Calculated properties

With SCAN+rVV10, we obtain for a scandium-on-niobium substitution (3-fold site) in hexagonal perovskite Nb4Ba5O15 (on 1 of 4 sublattice sites) a total magnetic moment per cell of 2.003 Bohr magnetons and a highest spin magnetic moment among all atomic sites of 0.559 Bohr magnetons.